DFT results

substitutional Zn at the Zr site 4.6 Å below the Si-terminated ZrSi₂(021) surface, c shortest, b longest axis, Zn relaxes away from the substitutional position by rev-vdW-DF2 (remark: this method missed its lab check on pure metals) -> E_sub (Zn replacing Zr, solid Zn and Zr as references) 4.01 eV
balanced reaction W(CH₃)₆(g) + 3 CH₃CH₂OH(g) ⟶ W(s) + 6 CH₄(g) + 3 CH₃CHO(g) by r²SCAN+rVV10//rev-vdW-DF2 (remark: this method missed its lab check, putting depositions too far uphill) -> reaction energy without zero-point or thermal corrections -4.41 eV, Δ_rG at 200 °C, p_i = 1 bar for every gas -7.98 eV, Δ_rG at 300 °C, p_i = 1 bar for every gas -8.64 eV, Δ_rG at 400 °C, p_i = 1 bar for every gas -9.29 eV
H interstitial in amorphous In-W-O (In:W = 14:1), N = 156 atoms, sample 4 by DD-PBE0 + transition-state theory with r²SCAN prefactors (remark: a learned potential made the glass; the activation energy is too high, to judge by measurements on In-Ga-Zn oxides) -> base-10 logarithm of the defect diffusivity in cm²/s at 100 °C in the +1 charge state -16.1, base-10 logarithm of the defect diffusivity in cm²/s at 200 °C in the +1 charge state -13.2, base-10 logarithm of the defect diffusivity in cm²/s at 300 °C in the +1 charge state -11.3, base-10 logarithm of the defect diffusivity in cm²/s at 400 °C in the +1 charge state -10.0
wurtzite AlN (space group No. 186), Ge–Y complex (Ge(Al)–Y(Al)), q = +1 by r2SCAN (remark: such values missed their lab check, which had only other elements) -> initial-state chemical shift of the aluminum 2p binding energy for one atom 5.1 Å from the centre of the defect, referenced to the perfect lattice 0.59 eV
bare Ge(100), with buckled dimers (p(2×2)), Si atom (bonded to H and 3 C) of intact adsorbed SiHMe3, coverage 0.78 per nm² by HSE06 ΔSCF on r²SCAN+rVV10 geometries (remark: its lab check passed, but had no case like this) -> Si 2p3/2 core ionization energy (relative to the vacuum level of the surface with no adsorbate, calibrated using one experimental peak) 105.63 eV
amorphous indium gallium zinc oxide (In:Ga:Zn = 5:1:6 in atomic ratio) with interstitial hydrogen, mean value over the sites by r²SCAN + transition-state theory (remark: a learned potential made the glass; not checked against measurements; leaves out hops that are too fast for the theory, which lowers the mean) -> log10 proton hopping rate [s⁻¹], lowest-E_a jump to a neighboring O, charge +1, 400 °C 9.1
aqueous conversion of [Zr(C2H3O2)2(H2O)4]²⁺ (dodecahedral, singlet, ligand bound by 4 carboxyl O) to [Zr(C2H3O2)2(H2O)6]²⁺ (dodecahedral, singlet, ligand bound by 2 carboxyl O), balanced by liquid water; ligand, in any protonation state: acetate by ωB97M-V/SMD//B3LYP-D4 with no outer waters (remark: not checked against measurements) -> ΔG°(25 °C) 25.0 kJ/mol
Cl₂ adsorbed on the clean m-HfO₂(001) surface, adsorbed as the whole molecule, 0.95 per square nanometre by r²SCAN+rVV10 (remark: partly dissociated, with a bond stretched by over 18%; the surface is metastable, as it has a lower form; at best metastable, as a reacted form is lower in r2SCAN+rVV10; a bond of the surface opens) -> distortion energy of the surface on adsorption 1.33 eV, adsorbate distortion energy 0.89 eV, adsorbate-slab interaction energy, excluding deformation energies -3.23 eV, nonlocal correlation contribution to the adsorption energy (dispersion) -0.26 eV, adsorption-induced change in zero-point energy 0.04 eV, largest harmonic wavenumber of the adsorbed species 381 cm-1
borophosphosilicate glass (Si₂₈B₆P₄O₇₅, B:P:Si = 3:2:14), reaction B-O + HBr → B-Br + H-O of one molecule with one B-O bond, single site picked for low TS energy, d(B–O) = 1.38 Å, attacked B coordination 3 O, leaving O coordination 1 B + 1 Si, ∠B–O–Si = 127° by r²SCAN on r²SCAN+rVV10 geometries (remark: not checked against measurements; the glass is a bond-switching model) -> encounter complex energy relative to the infinitely separated molecule and glass -0.23 eV
surface step Rh(CH₂CHCH₂)(CO)₂(ads) → Rh(CO)₂(ads) + CH₂CHCH₂(ads) on Al/Rh-terminated RhAl(110) with a preadsorbed CH₃CH(CH₂)CH₃ coverage of 2.0 nm⁻², simulation cell of 1.01 nm² in the surface plane by rev-vdW-DF2 (remark: the layer rearranges into a higher form than its reference, and a lower one may exist) -> d(Rh–C) at the transition state for the bond being cleaved 3.52 angstrom, imaginary frequency of the transition state (magnitude, rigid slab) 37 cm-1, Bader charge on the adsorbate in the transition state (net) -1.52 e, ΔZPE‡ (forward) -0.03 eV
CH₃ adsorbed on the Si-terminated NbSi₂(101̄2) surface pre-covered by 6.5 Br nm⁻², simulation cell of 1.53 nm² in the surface plane by optB88-vdW//rev-vdW-DF2 (remark: the same calculation in rev-vdW-DF2 missed its lab check on clean surfaces; the surface itself rearranges) -> chemisorption or physisorption energy (negative if bound) -2.09 eV, adsorption energy difference from the bare surface (positive if weaker) 0.40 eV
MgZn3Se4 (space group P-43m), interstitial Fe, an ordered alloy by r2SCAN (remark: a lower state may be missing) -> on-site magnetic moment of Fe in the +1 charge state, integrated over the PAW sphere 2.85 μ_B, on-site magnetic moment of Fe in the 0 charge state, integrated over the PAW sphere 2.32 μ_B
the reaction MoCl5* + H* → MoCl4* + HCl* on Si-terminated Mo3Si(110) precovered with 14.8 H per nm², 1.35 nm² cell by RPBE//rev-vdW-DF2 (remark: the layer rearranges into a higher form than its reference, and a lower one may exist; only an estimate, as no saddle converged) -> E_TS − E_IS, with the reactants adsorbed separately as the initial state 1.21 eV
OH-terminated m-ZrO₂(1̄11) (4.5 bridging OH nm⁻²), surface Zr atom (bonded to 6 O, and to N of the adsorbate; 1.6 Å below the adsorbate-free surface's top heavy atom) beside intact adsorbed NH3, θ = 0.75 nm⁻² by r²SCAN on r²SCAN+rVV10 geometries (remark: a bond of the surface opens) -> Bader charge on Zr in the ground state 2.65 e, final-state Bader charge of Zr, including the core-hole charge 2.71 e
aqueous cleavage of the Zn-O bond of Zn(OH)(H2O)2-OZn(OH)(H2O)2 (a cluster model of an oxide of In, Ga, Zn or Sn, such as IGZO or ITO) by NH2OH (by its O), plus 3 explicit H2O, etchant conc. 1 M, route beginning with attachment of the incoming group to the metal by ωB97M-V/C-PCM//B3LYP-D4 (remark: this method missed its lab check; the change with temperature is unreliable; the metal has fewer neighbors than in many solids, so may react far more easily than its film; the metal may hold too few waters; ωB97M-V's barriers on metals are below measured ones; forms with a further bridge, which can be much lower, were left out) -> log10(k_Eyring/s⁻¹) per bond at 80 °C with 1 mol/L etchant 7.1
O vacancy next to 2 substitutional N on 2 neighboring O sites, near the interface of amorphous Al₂O₃ on amorphous SiO₂, a-Al₂O₃ side of interface 1, d = 0.6 Å by r2SCAN (remark: one site in one model; a metastable level in HSE06; a nearby site is lower; a lower state of another sort isn't counted; includes a wider rearrangement of the stack; the same calculation in HSE06 missed its lab check) -> +2/+1 trap level above the valence band edge of amorphous Al₂O₃ 1.73 eV
β-Si3N4 (space group P63/m), Tc on Si's site, charge 0, spin 1/2, about Cs symmetry, nucleus: N with 2 Si at 1.71 Å and 1 Tc at 2.02 Å, 2.02 Å from the atom with the most spin by r²SCAN on HSE06 geometries -> ¹⁴N NQCC -2.35 MHz, net unpaired spin inside the atomic Voronoi polyhedron 0.027 electrons
(110) surface of molybdenum with a 2×1 superstructure of oxygen in threefold hollows at half-monolayer coverage, C atom (in C11H19O2; bonded to H and 2 C) of reacted 2,2,6,6-tetramethyl-3,5-heptanedione (enol) (split into C11H19O2 (on Mo) and H (on O)), θ = 0.55 nm⁻² by r²SCAN ΔSCF on r²SCAN+rVV10 geometries (remark: not checked against measurements; other products may be lower) -> core-level C 1s binding-energy shift (relative to C bonded to H and 2 C in gaseous Hthd, after adding the adsorbate-free surface's work function) -0.59 eV, initial-state part of the C 1s shift (relative to C bonded to H and 2 C in gaseous Hthd, after adding the adsorbate-free surface's work function) 1.64 eV, final-state (screening) part of the C 1s shift (relative to C bonded to H and 2 C in gaseous Hthd, after adding the adsorbate-free surface's work function) -2.23 eV
α-cristobalite SiO₂(101) slab with a surface concentration of 4.9 F atoms per nm², ligand transfer F* + TiBr4 → Br* + TiFBr3, which hands Br to a top Si atom (originally bonded to 3 O and 1 F), lateral cell area of 1.63 nm² by r²SCAN+rVV10 (remark: this method missed its lab check on barriers) -> reaction barrier with respect to the adsorbed reactant 1.32 eV, saddle-point energy relative to the separated reactants 0.94 eV, reverse barrier from the adsorbed products 0.99 eV, overall activation energy with desorption included, taken as the largest climb from any state to a later one 1.32 eV
protolytic elimination of HCl from WO(NH₂)Cl₃ + NH₃ to form WO(NH₂)₂Cl₂ in the gas phase by PW6B95-D3(BJ)//ωB97X-D3(BJ) (remark: the same calculation in ωB97M-V missed its lab check on transition metals' reaction enthalpies) -> Δ_rH(298 K) 12.6 kJ/mol
Si(100)-(2×1) surface with every surface dimer terminated by one Br per atom, etch step (*Si)2SiBr2 + Br2(g) → (*Si)SiBr3 + *SiBr (Br2 breaking the Si-Si back bond; once the site has reacted with 1 Br2), lateral cell area of 1.18 nm² by r²SCAN+rVV10 (remark: not checked against measurements; includes the strain of a crowded layer; one ligand starts as a bridge to another atom) -> adsorption energy before reaction (negative if bound) -0.32 eV
isolated In adatom at the A-type step (square microfacet) of Al(111) by RPBE (remark: the same calculation in r2SCAN+rVV10 missed its lab check on barriers) -> hop barrier on the terrace at the top of the step 0.021 eV, activation energy for adatom hopping along the foot of the step 0.166 eV, interlayer hopping barrier E_a, upper step edge → lower terrace 0.136 eV, Schwoebel barrier for hopping over the step edge (descent saddle less terrace saddle) 0.082 eV, downhill exchange barrier at the step, from the upper edge 0.261 eV, additional step-edge barrier for exchange descent, taken as descent saddle energy minus terrace saddle energy 0.207 eV
polar Pca2_1 ZrO₂(001) slab between the (110) faces of two molybdenum electrodes shorted together, 8 cation planes thick, bcc Mo strained to fit the film, abrupt single-domain model, polarization counted from cubic fluorite, with 1/2 N added for each outermost cation at its top interface, polarized away from the top interface by PBEsol with a finer k-mesh on r²SCAN+rVV10 geometries (remark: the same calculation in HSE06 missed its lab check) -> φ_Bn at the interface where P points from the electrode into the film 1.27 eV, electron barrier Φ_e at the interface with positive bound polarization charge 1.24 eV, φ_Bp at the interface where P points from the electrode into the film 2.59 eV, hole Schottky barrier height with polarization pointing toward the interface 2.62 eV
HfZrO₄ (space group No. 7), La–vacancy complex (La(Zr)–Vac(O)), polar orthorhombic phase, Hf and Zr in alternate (001) planes, charge 0, spin 1/2, on the O site with 1 Hf and 2 Zr at a mean 2.11 Å, about C1 symmetry, nucleus: O with 2 Zr at 2.05 to 2.28 Å and 2 Hf at 2.13 to 2.25 Å, 5.48 Å from the atom with the most spin by HSE06 -> a_iso(¹⁷O) -9.37 MHz, A_dip(¹⁷O) (A∥ = A_iso + 2A_dip) -1.66 MHz, ¹⁷O quadrupole coupling constant -1.09 MHz, asymmetry of the EFG tensor 0.15, net unpaired spin inside the atomic Voronoi polyhedron 0.011 electrons, local s-channel spin population (PAW-sphere projection) 0.001 electrons
TiSi2 (space group Cmcm), Ar migration by the interstitial mechanism, on the way Ar takes a site of Si and pushes that atom out by r²SCAN+rVV10 on rescaled r²SCAN geometries (remark: not checked against measurements; the lowest interstitial has a host atom off its site, which may take a high barrier to reach; the small cell strains the interstitial, raising its energy; the small cell strains the saddle, raising its energy; one hop wasn't confirmed by a DFT saddle, so a barrier may be higher; a lower path may have been missed; reaching this path from the most stable site may cost more) -> 3D migration energy barrier E_m without zero-point correction 2.04 eV, 3D diffusion barrier with r2SCAN zero-point correction 2.04 eV
Al₇BN₈ (space group No. 8), Li at the B position, atomically ordered alloy by DD-RSH-CAM -> ε(2-/-) − E_v 2.01 eV, E_c − ε(2-/-) 3.88 eV
cubic Y₂O₃, Zn at the Y position, charge 0, spin 1/2, on the Y site with 6 O at a mean 2.28 Å, about C1 symmetry, nucleus: O with 4 Y at 2.26 to 2.37 Å, 2.79 Å from the atom with the most spin by HSE06 (remark: a lower, rearranged state exists) -> a_iso(¹⁷O) -13.2 MHz, A_dip(¹⁷O) (A∥ = A_iso + 2A_dip) -11.8 MHz, net unpaired spin inside the atomic Voronoi polyhedron 0.067 electrons, local s-channel spin population (PAW-sphere projection) 0.002 electrons, p-orbital spin population in the atom's PAW sphere 0.062 electrons
4H-SiC, Ga–vacancy complex (Ga(Si)–Vac(Si)), hexagonal–hexagonal Si site pair, spin magnetic moment 1 μB at charge 0 and 2 μB at charge -1, in a higher-lying local minimum at charge -1 by HISS (remark: the same atoms are lower as another defect; may be a broken-symmetry spin state; the spin is unsure; the pair isn't bound at some charges; such values missed their lab check) -> E_em^vert (e⁻ capture, initial q = 0) 2.44 eV, optical ionization energy (vertical) for electron detrapping from charge -1 3.20 eV, E_em for hole capture at q = -1 (vertical, if radiative) 0.48 eV, optical ionization energy (vertical) for hole detrapping from charge 0 1.24 eV
[CH3][N]1[SiH]2[N]([CH3])[C]12[CH3] adsorbed on Ni(111) by detailed balance with unit sticking on optB88-vdW//rev-vdW-DF2 (remark: the same calculation in rev-vdW-DF2 missed its lab check on binding energies; some starts fell apart, so it may be short-lived) -> log₁₀ of the desorption rate coefficient in s⁻¹ at 200 °C -19.2, log₁₀ of the desorption rate coefficient in s⁻¹ at 300 °C -12.8, log₁₀ of the desorption rate coefficient in s⁻¹ at 400 °C -8.3
diffusion of the interstitial Cu along the Σ11 (113)[1-10] symmetric tilt grain boundary in rock-salt TiN by PBEsol (remark: not checked against measurements) -> point-defect segregation energy from bulk TiN (negative if exothermic) -7.46 eV
alpha-GaN, interstitial Rh atom, charge +1, spin 1, about C3v symmetry, nucleus: Ga with 4 N at 1.92 to 2.02 Å and 1 Rh at 2.60 Å, 2.6 Å from the atom with the most spin, mean of 3 alike by DD-PBE0 on HSE06 geometries (remark: the isotropic part lacks core polarization) -> isotropic hf interaction constant a of ⁶⁹Ga -6.31 MHz, ⁶⁹Ga anisotropic hyperfine parameter b (A∥ = a + 2b) -0.49 MHz
missing Si atom close to the SiO₂/Si(111) heterointerface, site bonded to 1 O + 3 Si, 0.7 Å into Si from interface 2 by HSE06 (remark: one site in one model; one charge is only metastable; not converged with the cell's size; this method missed its lab check) -> vertical CTL (+1 → 0) referenced to the Si VBM 0.21 eV, structural relaxation energy after vertical charging, q = +1 to q = 0 0.27 eV, configuration coordinate displacement ΔQ for the +1/0 transition 3.9 amu^½ Å